Computed values

La_Ba in cubic antiperovskite Ba₃SnO (dopant: La, 16.7%) was studied in DFT-r2SCAN, where its lattice parameter a equals 5.400 Å, its doped-site bond distance d_avg, averaged over the 2 nearest neighbours equals 2.410 Å and its relative variation of the volume per atom equals -3.695 %.
rhombohedral AlSe (space group R3̄m, rhombohedral) was studied in r²SCAN+D3(BJ), where its lattice parameter a equals 3.753 Å, its c equals 24.58 Å, its volumetric mass density equals 3.520 g/cm^3, its mean nearest-neighbor separation equals 2.447 Å and its average distance between Al and its 4 nearest neighbours equals 2.475 Å.
Within DFT-r2SCAN, Nb_Ta in orthorhombic TiTaCo₂Al₄ (space group Pmm2, orthorhombic) (1 out of 4) is found to have a lattice parameter a of 2.890 Å, a lattice parameter b of 4.319 Å, a c of 8.976 Å, a doped-site bond distance d_avg, averaged over the 12 nearest neighbours of 2.809 Å and a relative variation of the volume per atom of 0.075 %.
Within DFT-r2SCAN, orthorhombic Zr₅Si₂As (space group Fmmm, orthorhombic) is found to have a lattice parameter a of 9.850 Å, a lattice parameter b of 9.857 Å and a c of 12.61 Å.